Crystal & Symmetry & Theory & Average volume per atom [A^3/atom] \\
\hline
Ta14SiGe & #65 & r²SCAN & 17.7 \\